BiCu2Sc2 (101) [P4/mbm], slab thickness = 6.7 Å; r2SCAN+SOC; DOS near EF (about ±0.2 eV): 0.589 states/eV per atom
Co3ZrSc2 (110) [P4/mmm], slab thickness = 8.8 Å; DFT (r2SCAN); DOS near EF (about ±0.2 eV): 0.599 states/eV per atom; spin polarization near EF: -3.33 %; largest local spin magnetic moment μ_spin: 1.428 μB
AgPd4 (110) [Immm], slab thickness = 9.0 Å; DFT (r2SCAN); DOS near EF (about ±0.2 eV): 1.637 states/eV per atom
Ti2Hf2N3 (001) [C2/m], slab thickness = 10.1 Å; DFT-PBEsol; DOS near EF (about ±0.2 eV): 0.615 states/eV per atom
IrCaO4 (010) [P21/c], slab thickness = 10.3 Å; DFT (LDA); DOS near EF (about ±0.2 eV): 0.839 states/eV per atom; spin polarization near EF: -5.03 %; largest local spin magnetic moment μ_spin: 0.192 μB
PdIrNb2 (110) [P4/mmm], slab thickness = 4.0 Å; r2SCAN+rVV10 (remark: doubtful); DOS near EF (about ±0.2 eV): 1.157 states/eV per atom
BiIn, film, in (010) orientation,, roughly 8 angstroms thick, using the ordered phase's crystallographic axes, outermost indium atoms replaced by thallium; hybrid DFT (HSE06) (remark: doubtful); DOS near EF (about ±0.2 eV): 0.489 states/eV per atom
Ga2MnMg6, film, in (10-10) orientation,, roughly 14 angstroms thick, using the ordered phase's crystallographic axes, outermost gallium atoms replaced by indium; DFT-PBEsol; DOS near EF (about ±0.2 eV): 0.671 states/eV per atom; spin polarization near EF: -35.88 %; largest local spin magnetic moment μ_spin: 3.364 μB